PBEsol gives Nd2PtPdP2 in No. 187 (in the unit cell of La2PtPdP2) a spin polarization near EF of 92.17 % and a largest local spin magnetic moment μ_spin of 3.203 μ_B.
r2SCAN+rVV10 predicts that Hf2ZrMoSe8 in No. 12 (remark: not the ground state) has a spin polarization near EF of 75.28 %.